1. indium gallium oxide (amorphous, 1 In per 2 Ga), O atom (bonded to 2 In and 1 Ga; 2.60 Å from the defect) at an O vacancy (charge +2; the missing O was bonded to 4 In; nearest metals In at 2.0 Å, In at 2.2 Å, In at 2.5 Å, Ga at 3.2 Å and In at 3.5 Å): HSE06 on r2SCAN geometries (remark: such values missed their lab check; a learned potential made the glass; includes a lasting rearrangement of the glass) ¹⁷O QCC (C_Q) 4.98 MHz
2. amorphous Al2O3 film surface carrying 7.2 fluorine atoms per nm², reaction Al* + F* + CH3OH(g) → Al(OCH3)* + HF(g) at a top Al atom (originally bonded to 2 O and 2 F), 1.11 nm² cell: ωB97M-V//r2SCAN+rVV10 (remark: not checked against measurements; one patch of a glass that a learned potential made; the surface is metastable, as it has a lower form) ΔE of ligand uptake 0.05 eV
3. PBr3⁻ formation by electron attachment to gas-phase POBr3 with loss of a neutral oxygen atom: r2SCAN-D4//ωB97X-D3(BJ) (remark: not checked against measurements) 0 K thermochemical limit for the reaction 3.34 eV
4. N on O's site in amorphous Ga-Zn oxide (Ga:Zn = 1:5), at an O site originally bonded to Ga at 1.80 Å, Ga at 1.82 Å, Zn at 1.96 Å: r²SCAN (remark: a learned potential made the glass; not checked against measurements, and a related check on crystals missed; a single hole may be bound too weakly; one site in one model) (0/−) thermodynamic transition level below the conduction band edge 0.32 eV, acceptor ionization energy (0/−) 1.06 eV
5. MoO2Cl2* → MoOCl2* + O* on the Si-terminated tetragonal MoSi2(112) surface: r2SCAN+rVV10//rev-vdW-DF2 (remark: this method puts whole depositions too far uphill) reaction energy with each species adsorbed separately -0.68 eV
6. AlMe2Cl adsorbed on bare CoSi2(111), ending in a Si-Co-Si trilayer, coverage 0.91 per nm², intact: r2SCAN+rVV10 (remark: not checked against measurements; counts from the monomer, though the vapour can be largely dimers; at best metastable, as a reacted form is lower in r2SCAN+rVV10) E_slab+ads − E_slab − E_ads,free -1.40 eV
7. N2O/RuAl(110) adsorption system with a bare substrate, coverage 1.00 per nm², intact: rev-vdW-DF2 (remark: at best metastable, as a reacted form is lower in r2SCAN+rVV10) shortest adsorbate–surface N–Ru distance 1.90 angstrom
8. InGaZnO4 in the amorphous phase, Ga atom (bonded to 5 O; 3.64 Å from the defect) at an O vacancy holding one H (charge +1; as H on metal; the missing O was bonded to 1 In, 1 Ga and 1 Zn; nearest metals Ga at 1.8 Å, Zn at 2.1 Å, In at 2.4 Å, Zn at 3.0 Å and Ga at 3.5 Å): LAK on r2SCAN geometries (remark: such values missed their lab check; a learned potential made the glass; includes a lasting rearrangement of the glass) NQCC C_Q for Ga-71 -13.5 MHz
9. sinoite (N2OSi2), boron on the silicon site next to a hydrogen interstitial defect (B_Si–H_i), charge +1, spin 1/2, about C1 symmetry, nucleus: O with 2 Si at 1.61 to 1.64 Å, 2.77 Å from the atom with the most spin: PBEsol on HSE06 geometries ¹⁷O isotropic hyperfine coupling constant -1.89 MHz, axial component of the ¹⁷O hyperfine tensor, (A∥ − A_iso)/2 -4.27 MHz, e²qQ/h for ¹⁷O -5.14 MHz, Voronoi atomic spin population ρ 0.025 electrons
10. aqueous cleavage of the Si-Cl bond of Si(OSiH3)(OH)2-Cl (a cluster model of SiO2 with leftover Cl) by water (helped by HF), 3 further explicit waters, etchant at 1 mol/L, an alternative to the lowest path found, direct path with no adduct: PBE0-D3(BJ)/SMD//B3LYP-D4 (remark: this method missed its lab check) Gibbs energy of activation at 25 °C taken as the largest increase from the reactants or any preceding minimum 56.2 kJ mol⁻¹
11. B-O5Ta2 in C2/c, #15, aluminum interstitial defect (Al_i): r2SCAN with HSE06 band edges + a polaron self-interaction correction (remark: a lower state may be missing; such peaks were too low in GaN) peak emission energy Eem for hole capture at charge +2 (if radiative) 3.22 eV
12. C in Fd-3m, #227, under a constant hydrostatic tension of 2 GPa, in shear on (111) along [11-2], other stresses relaxed, stress and strain counted from the hydrostatic state: r²SCAN shortest C–C bond length at peak stress among bonds present in the unstrained crystal 1.49 angstrom, longest C–C bond length at peak stress (bonds as defined in the unstrained crystal) 1.68 angstrom
13. hexagonal GaN, boron on the gallium site next to zinc on the gallium site (B_Ga–Zn_Ga), charge -1, C1 symmetry, local vibrational mode: the 5th highest of 8, mainly a stretch of N-B, in a phonon gap: r²SCAN (remark: its lab check passed, but had no case like this) harmonic frequency 514 cm⁻¹, mode wavenumber in the harmonic approximation (defect B as B-10 rather than B-11) 521 cm⁻¹, harmonic frequency ω with nitrogen-15 substituted for one nitrogen-14 atom at a distance of 1.70 Å from the defect's boron 507 cm⁻¹
14. B6Ta5 in Cmmm, #65, r2SCAN structure, axes a < c < b: HSE06 ⟨vF⟩ 8.13 ×10⁵ m/s
15. gaseous RuH2(CO)4, name: tetracarbonyldihydridoruthenium: ωB97M-V//ωB97X-D3(BJ) C 2p character of the excess-electron orbital in the relaxed anion 47 %, O 2p character of the excess-electron orbital in the relaxed anion 24 %, Ru 4d character of the excess-electron orbital in the relaxed anion 13 %, C 2s character of the excess-electron orbital in the relaxed anion 9 %, proportion of the additional electron's orbital in the relaxed negative ion not described by the free atoms' occupied shells 5 %, r_rms of the extra electron's orbital in the relaxed anion 1.9 angstrom
16. gas-phase reaction NbF4(NEtMe) → NbF4 + NEtMe: a collision-limit estimate on ωB97M(2)//PBE0-D3(BJ) (remark: not checked against measurements) upper-bound log10 k(p→∞) at 200 °C, with k in s⁻¹ -14.4, upper-bound log10 k(p→∞) at 300 °C, with k in s⁻¹ -8.4, upper-bound log10 k(p→∞) at 400 °C, with k in s⁻¹ -4.3
17. aqueous [Ga(C6H5O7)(OH)(H2O)2]⁻, octahedral, singlet, ligand bound by 1 alcohol O and 2 carboxyl O, protonated at carboxyl O; ligand, in any protonation state: citrate: ωB97M-V/SMD//B3LYP-D4 with no outer waters Wiberg bond order from Ga to the ligand's alcohol O 0.47, min. Wiberg BO for Ga–O(carboxyl) 0.39, highest Ga–O(carboxyl) Wiberg bond order 0.41, bond order between gallium and coordinated OH⁻ from Wiberg analysis 0.63, lowest Ga–OH2 Wiberg bond index 0.31, largest Ga–water Wiberg bond order 0.33
18. amorphous Ga-Zn oxide (Ga:Zn = 1:2), O atom (neighbours Zn at 1.93 Å (which has 4 O), Zn at 1.97 Å (4 O), Ga at 1.99 Å (3 O), Zn at 2.28 Å (5 O); 2.59 Å from the defect) at an O vacancy (charge +1; the missing O was bonded to 1 Ga and 2 Zn; nearest metals Ga at 1.7 Å, Zn at 2.0 Å, Zn at 2.3 Å, Ga at 3.2 Å and Ga at 3.5 Å): LAK on r2SCAN geometries (remark: not checked against measurements; a learned potential made the glass; this form is never the stable one in HSE06) ¹⁷O Fermi contact term -59.7 MHz, principal ¹⁷O hyperfine coupling constant of smallest magnitude -47.9 MHz, ¹⁷O hyperfine tensor eigenvalue of second-largest magnitude -48.2 MHz, principal ¹⁷O hyperfine coupling constant of largest magnitude -82.9 MHz
19. the reaction cyclo[C(CHC)CHCHCHCHCH]* → cyclo[C(CC)CHCHCHCHCH]* + H* on Mo(111): rev-vdW-DF2 (remark: this method missed its lab check) barrier height from the adsorbed reactant to the transition state 0.95 eV
20. 2H-MoS2, gallium on the molybdenum site (Ga_Mo): r2SCAN+rVV10 with HSE06 band edges (remark: this method missed its lab check on levels) zero-phonon energy for electron capture at a centre of charge 0 1.00 eV, E_rel (e⁻ capture at q = 0) 0.05 eV, emission FWHM at 300 K for electron capture in charge state 0 0.12 eV
21. hexagonal La2O3 in P-3m1, #164, tungsten on the lanthanum site (W_La): r²SCAN (remark: this charge state isn't settled) tungsten Bader net charge at a total defect charge of -2 1.02 e
22. amorphous multicomponent oxide with In, Ga and Zn cations in a mole ratio of 5:1:3, O atom (bonded to 2 In and 1 Ga; 3.14 Å from the defect) at an O vacancy holding one H (charge +1; as H on metal; the missing O was bonded to 3 In and 1 Zn; nearest metals In at 1.9 Å, In at 2.5 Å, In at 2.5 Å, Zn at 2.6 Å and In at 3.3 Å): HSE06 on r2SCAN geometries (remark: such values missed their lab check; a learned potential made the glass; includes a lasting rearrangement of the glass) ¹⁷O QCC (C_Q) 5.28 MHz
23. reaction Co(EtCp)2(g) + 2 Al(CH3)2Cl(g) + 11/2 H2(g) → CoAl(s) + Al(CH3)Cl2(g) + 7 C2H4(g) + 2 CH3(g) + CH4(g): ωB97M(2) with measured sublimation enthalpies and rev-vdW-DF2's formation energy of the solid (remark: the same calculation in ωB97M-V missed its lab check) enthalpy of reaction at 298 K 5.28 eV
24. gaseous Cu(CH3C(O)CHC(CH2)O)(acac), acac: acetylacetonate: ωB97M-V//ωB97X-D3(BJ) (remark: the singlet is spin-contaminated, so the true gap may be twice this) singlet–triplet gap (ES − ET) 1.7 kJ mol⁻¹